Computed values

Formula; Space group; Case; Method; Remark; Result
monoclinic MnSnO4; P2/m; -; PBEsol; -; "unit-cell parameter a 4.577 angstrom; length of lattice vector b 3.051 angstrom; c 4.588 angstrom"
trigonal GeSi5C5Sn; P3m1; -; PBEsol; -; "unit-cell parameter a 3.239 angstrom; c 16.59 angstrom"
MoWN2; P-6m2; -; PBEsol; -; "unit-cell parameter a 2.849 angstrom; c 11.41 angstrom"
trigonal HfZrSe3Te; P3m1; S substituting for Te, 1/4 substitution; r2SCAN+D3(BJ); -; "unit-cell parameter a 3.795 angstrom; c 12.65 angstrom; ⟨d⟩ from the doped site to its 3 NNs 2.535 angstrom; volume change per atom -1.257 %"
FeCo2NiB2; Cm; -; PBEsol; -; "unit-cell parameter a 6.931 angstrom; length of lattice vector b 4.176 angstrom; c 4.937 angstrom"
Cu2O; Cmme; N substituting for O, under +2.4% of biaxial strain in the (110) plane, 25% N; PBE; doubtful; unit-cell parameter a 5.762 angstrom
tetragonal Ba2ZrPbO6; I4/m; -; r2SCAN; -; "unit-cell parameter a 5.984 angstrom; c 8.523 angstrom"
orthorhombic In2AlP2Sb; Imm2; -; r2SCAN; -; "unit-cell parameter a 4.203 angstrom; length of lattice vector b 4.251 angstrom; c 17.97 angstrom; D_calc 4.555 g/cc; average distance from each atom to its closest neighbor 2.536 angstrom; smallest interatomic separation 2.441 angstrom"